Simulation summary

## thermal ALD of Mo5Si3 on Si-terminated Mo5Si3(110) from Mo(C6H6)2, then Si3H8, doses: 10 Pa for 2 s then 100 Pa for 10 s, with 5 s purges
a mean-field microkinetic model on rev-vdW-DF2 (worse than guessing on published processes) results
remark: this model missed its lab check; the model has no sink for the precursor's carbon, so any that stays limits growth; no growth of Mo5Si3, with solid SiC favoured; that may be false, as this functional puts deposition too far uphill
net Mo loading per cycle at T = 300 °C: 0.00 atoms/nm²
net Si loading per cycle at T = 300 °C: 0.00 atoms/nm²
net Mo loading per cycle at T = 400 °C: 0.0071 atoms/nm²
net Si loading per cycle at T = 400 °C: 0.014 atoms/nm²

## thermal ALD of Mo on Mo(111) using MoCl5 and H2, doses: 10 Pa for 2 s then 100 Pa for 10 s, with 5 s purges
a mean-field microkinetic model on RPBE//rev-vdW-DF2 (worse than guessing on published processes) results
remark: this model missed its lab check; etching; that may be false, as this functional puts deposition too far uphill
net Mo loading per cycle at T = 200 °C: -1.7 atoms/nm²